Calculated properties

Q: What does PBEsol give for tetragonal ZrOS (P4/nmm) (-1.5% biaxial strain in the (001) plane)?
A: The direction-averaged hole mass mh (harmonic mean) is 0.480 m0.